Calculated properties

compound, symmetry, system, theory, remark, result
elementary step Al(C2H5)2* → Al(C2H5)* + C2H5* on IrAl(110) with mixed Al/Ir termination, -, -, rev-vdW-DF2, -, "d(Al–C) at the transition state for the bond being cleaved 2.81 Å; imaginary frequency of the transition state (magnitude, rigid slab) 41 cm-1; net Bader charge on the adsorbate in the activated complex 0.91 e; ΔZPE‡ (forward) -0.02 eV"
CNH* → CN* + H* on Al/Co-terminated CoAl(110), -, -, rev-vdW-DF2, -, "d(N–H) at the transition state for the bond being cleaved 1.44 Å; imaginary frequency of the transition state (magnitude, rigid slab) 1058 cm-1; net Bader charge on the adsorbate in the activated complex -0.83 e; ΔZPE‡ (forward) -0.16 eV"
gas-phase ion-pair formation e⁻ + Al(CH2tBu)Cl2 → Al(CH2tBu)Cl⁺ + Cl⁻ + e⁻, -, -, r2SCAN-D4//ωB97X-D3(BJ), not checked against measurements, 0 K thermochemical threshold energy 7.87 eV
amorphous InGaZnO4, -, "O atom (bonded to 2 In and 1 Ga; 2.62 Å from the defect) at an O vacancy holding one H (charge -1; as H on metal; the missing O was bonded to 1 In and 3 Ga; nearest metals Ga at 2.0 Å, Ga at 2.2 Å, Ga at 2.5 Å, In at 2.5 Å and In at 2.9 Å)", HSE06 on r2SCAN geometries, "such values missed their lab check; a learned potential made the glass; metals trap two of the electrons, and in HSE06 such forms are almost never as stable as charge +1", ¹⁷O quadrupole coupling C_Q (eQV_zz/h) 6.19 MHz
gas-phase ion-pair formation e⁻ + LuMe → Lu⁺ + CH3⁻ + e⁻, -, -, B2GP-PLYP-D3(BJ)//ωB97X-D3(BJ), not checked against measurements, 0 K thermochemical threshold energy 8.41 eV
the gas-phase dissociation Si(nPr)Cl3 → SiCl3 + nPr, -, -, CCSD(T)//ωB97X-D3(BJ), not checked against measurements, bond dissociation energy (BDE) at 0 K 3.94 eV
"Cl-doped In2O3 (Ia-3, 4.17% of O sites substituted, 1.9×10²¹ cm⁻³)", -, "periodic array of neutral dopants, at the undoped r2SCAN lattice, no spin-orbit coupling", LAK on r2SCAN geometries, not checked against measurements, Fermi level position above the CBM 1.630 eV
the gas-phase reaction AsH2Me → AsH + CH4, -, -, transition-state theory on ωB97M-V//PBE0-D3(BJ), not checked against measurements; the products need a change of spin, lg(k∞/s⁻¹) at T = 200 °C -9.0; lg(k∞/s⁻¹) at T = 300 °C -5.1; lg(k∞/s⁻¹) at T = 400 °C -2.3
gas-phase reaction PEt3 + H2O → PEt2(OH) + C2H6, -, -, transition-state theory on CCSD(T)//PBE0-D3(BJ), not checked against measurements; the barrier from the reactants' complex may be much higher, common logarithm of the pseudo-unimolecular rate constant in s⁻¹ at 200 °C with the co-reactant at 100 Pa -32.2; common logarithm of the pseudo-unimolecular rate constant in s⁻¹ at 300 °C with the co-reactant at 100 Pa -26.1; common logarithm of the pseudo-unimolecular rate constant in s⁻¹ at 400 °C with the co-reactant at 100 Pa -21.7
wurtzite GaN with Sc on 25% of the cation sites, -, "(0001) film at 0% biaxial strain, one quasi-random Ga36Sc12N48 cell, single domain", PBEsol, not checked against measurements, "piezoelectric coefficient e33 1.48 C m⁻²; piezoelectric coefficient e31 -0.51 C m⁻²; piezoelectric coefficient e15 -0.26 C m⁻²; clamped-film piezoelectric coefficient e31,f -1.18 C m⁻²"
"tetragonal (P42/nmc) Hf0.5Zr0.5O2 with La on 6.25% of the cation sites, Ge on 3.12% of the cation sites and compensating vacancies on 1.56% of the O sites", -, "stress-free, one quasi-random Zr15Hf14La2GeO63 cell", HSE06, the same calculation in r2SCAN+rVV10 missed its lab check, "⟨ε^S⟩, static relative permittivity 41.5; lowest principal static dielectric constant at constant strain 21.8; middle principal static relative permittivity at fixed strain 44.1; highest principal component of the static clamped-strain permittivity 58.5"
Si–Ge bond cleavage in Si(SiH3)2(OH)-GeH3 (a cluster model of SiGe) by HF in aqueous solution, -, "3 further explicit waters, etchant at 1 mol/L, associative path", PBE0-D3(BJ)/SMD//B3LYP-D4, this method missed its lab check; ωB97M-V's barriers for Ge and SiGe are far above those from measured etch rates, largest free energy barrier at 25 °C measured from the reactants or any preceding minimum 78.4 kJ/mol; base-10 logarithm of the per-bond Eyring rate in s⁻¹ at 25 °C and an etchant concentration of 1 mol L⁻¹ -0.9
α-cristobalite SiO2(101) with 4.9 Q3 silanols (single Si-OH) per nm², -, "reaction O-Hf(OMe)3* + H2O → O-Hf(OH)(OMe)2* + MeOH (co-reactant's ligand exchange; following O-H* + Hf(OMe)4 → O-Hf(OMe)3* + MeOH; the grafted Hf is bonded to one O and one OH of the surface), 1.63 nm² cell", RPBE//r2SCAN+rVV10, not checked against measurements, "adsorption energy before reaction, E(adsorbed) − E(separated) -0.36 eV; overall reaction energy, from separated reactants to separated products -0.08 eV; reaction energy from separated reactants to adsorbed products, before desorption -0.21 eV; energy cost of desorbing the gaseous product from the surface 0.13 eV"
SiO2 on Si0.75Ge0.25(110) strained to Si, -, added O atom (bonded to 2 Si at 1.61 to 1.62 Å with an angle of 136°; 0.3 Å into the Si0.75Ge0.25 from the interface) at interstitial O (charge 0; 0.3 Å into the Si0.75Ge0.25 from the interface) in a stack, HSE06, one small model of the interface, ground-state IAO charge of O -0.89 e
gas-phase reaction Ru(EtCp)(dmpd) + C6H5OH → Ru(OC6H5)(dmpd) + EtCpH, -, "second reactant: a molecular model of a phenolic hydroxyl; surface modeled: an oxidised carbon mask, or a resist; EtCpH: 1-ethylcyclopentadiene, dmpd: 2,4-dimethylpentadienyl", transition-state theory with Eckart tunneling on r2SCAN-D4//ωB97X-D3(BJ), not checked against measurements, log10 of the high-pressure-limit rate constant (cm³ molecule⁻¹ s⁻¹) at 100 °C -33.5; log10 of the high-pressure-limit rate constant (cm³ molecule⁻¹ s⁻¹) at 200 °C -29.8; log10 of the high-pressure-limit rate constant (cm³ molecule⁻¹ s⁻¹) at 300 °C -27.5; log10 of the high-pressure-limit rate constant (cm³ molecule⁻¹ s⁻¹) at 400 °C -25.8
hydrogen outdiffusion at the palladium (111) surface, -, "1.7 H atoms/nm², from its most stable site up to 2.15 Å deep to that on the surface", rev-vdW-DF2, -, overall energy barrier without zero-point correction 0.01 eV; ZPE correction to Ea 0.01 eV; prefactor of the rate constant at 300 °C 7.9e+12 s⁻¹
gaseous MoO2Cl2(NHMe2), -, name: dichloro(dimethylamine)dioxomolybdenum, ωB97X-D3(BJ), -, largest Cl–Mo–N bond angle 167 degrees; minimum bond angle θ(Cl–Mo–O) 102 degrees; largest Cl–Mo–O bond angle 125 degrees; minimum bond angle θ(N–Mo–O) 83 degrees; largest N–Mo–O bond angle 86 degrees; oxygen–molybdenum–oxygen angle 109 degrees
bare Co(0001), -, "reaction Hf(NMe2)4 → Hf(NMe2)3* + NMe2* (Hf(NMe2)4 = tetrakis(dimethylamido)hafnium) at a full inhibitor layer of acetic acid (bound by AcOH → C2H3O2* + ½ H2; 6.8 per nm²), less one molecule per cell,, 1.47 nm² cell, gas at 10 Pa", transition-state theory on optB88-vdW//r2SCAN+rVV10, "not checked against measurements; from a constrained structure, not a true saddle; the top may be a constrained point on the way into the layer; with estimated vibrations", "Arrhenius activation energy of the reaction from the adsorbed state at 250 °C 0.58 eV; log10 of the rate constant from the adsorbed state in s⁻¹ at 250 °C 6.4; log10 kr (reverse reaction, kr in s⁻¹) at 250 °C 9.1; log10 of the forward turnover frequency in s⁻¹ at 250 °C, neglecting the reverse reaction -0.1"
porous organosilicate glass (SiCOH) with two methyl groups to three Si (modelled as Si27C18O45H54), -, "reaction Si-O + HBr → Si-Br + H-O of one molecule with one Si-O bond, at one 1.62 Å bond picked as typical, with the attacked Si bonded to 4 O, and the leaving O to 2 Si at an angle of 141° to the bond", r2SCAN+rVV10, not checked against measurements; the glass is a bond-switching model, ΔE(free molecule + empty glass → pre-reaction complex) -0.34 eV
CuAl2, "I4/mcm, no. 140", Br interstitial migration, r2SCAN, "not checked against measurements; the small cell strains the interstitial, raising its energy; the small cell strains the saddle, raising its energy; the whole cell distorts at a saddle, so it may depend much on the cell's size; one hop wasn't confirmed by a DFT saddle, so a barrier may be higher", classical migration barrier in the [001] direction (no zero-point correction) 1.31 eV; [001] migration barrier ΔE_mig including zero-point vibrational energy (ZPVE) 1.29 eV
HF2⁻-mediated In–O bond breaking with NH4⁺ participation in the In2O3 model compound In(OH)2(H2O)-OIn(OH)2(H2O) in water, -, "3 further explicit waters, etchant at 1 mol/L, its parts already together, a path on which the metal first binds the new group", ωB97M-V/SMD//B3LYP-D4, "this method missed its lab check; includes the metal's uptake of water; the metal may hold too few waters; forms with a further bridge, which can be much lower, were left out", "ΔE_elec of the reactant complex vs. separated reactants -142.5 kJ/mol; electronic energy change from the separated reactants to the first transition state (forming the In-F bond) -142.8 kJ/mol; INT electronic energy vs. separated reactants (non-water ligand added to metal, target bond unbroken) -162.8 kJ/mol; ΔE_elec of the product complex vs. separated reactants -114.6 kJ/mol"
"amorphous mixed oxide of indium, gallium and zinc in the atomic proportions 3:1:2", -, "Zn atom (neighbours O at 1.94, 2.03 and 2.03 Å; H at 1.65 Å; nearest metal In at 3.06 Å; 1.65 Å from the defect) at interstitial H (charge -1; as H on metal; nearest metals Zn at 1.7 Å, Zn at 1.7 Å, In at 3.0 Å, In at 3.2 Å and Ga at 3.3 Å)", LAK ΔSCF on r2SCAN geometries, "not checked against measurements; a learned potential made the glass; the structure isn't a minimum in HSE06; usually not the lowest form at this charge; includes a lasting rearrangement of the glass; without the cell's charged background, about 0.2 eV higher per unit of positive charge", core-electron binding energy shift ΔCEBE of Zn 2p from the Zn mean in the defect-free film 0.04 eV
HfCp(NMe2)3 adsorbed on amorphous HfO2 with 6.7 OH per nm², -, "coverage 0.84 per nm², reacted: split into HfC9H17N2 (on O) and C2H7N (with H from the surface, unbound), 1 Hf-N bond opened", HSE06-D3//r2SCAN+rVV10, "not checked against measurements; one small patch, and a learned potential made the glass; other products may be lower", "reactive chemisorption energy, gas-phase reference (negative = exothermic) -2.25 eV"
surface reaction CH3C(O)CHCHCHCH* + O* ⟶ CH2C(O)CHCHCHCH* + OH* on the Ir(211) slab, -, -, harmonic transition-state theory on r2SCAN+rVV10//rev-vdW-DF2, "the same calculation in rev-vdW-DF2 missed its lab check on barriers; the barrier may be too low, as DFT didn't follow the whole path", "log10 of the forward rate coefficient in s⁻¹ per surface site at 200 °C, for unit coverages of the reactants 0.5; log10 of the forward rate coefficient in s⁻¹ per surface site at 300 °C, for unit coverages of the reactants 2.6; log10 of the forward rate coefficient in s⁻¹ per surface site at 400 °C, for unit coverages of the reactants 4.1; log10 of the reverse rate constant in s⁻¹ at 300 °C, per site at unit coverages -1.5"